Calculated properties

Formula  Case  Theory  Remark  Result
Zr at the Σ7 (321)[-111] symmetric tilt grain boundary in bcc Mo  segregation site: most compressed Mo, boundary area per solute atom = 0.93 nm²  r²SCAN  this method missed its lab check  impurity segregation energy with respect to the substitutional position in bulk Mo (negative = attractive) 0.37 eV
W at the coincidence interface of Mo(110) with Ta-terminated WC-type TaN(0001)  one solute atom per 1.05 nm², matched at 15:14 surface cells, rotated by 0.4°, TaN strained by 1.4% and -0.7%  r²SCAN  not checked against measurements; an idealized interface, with no sites tried inside the TaN  impurity segregation energy from substitutional solution in bulk molybdenum, energetically most favourable site (negative if bound) -0.01 eV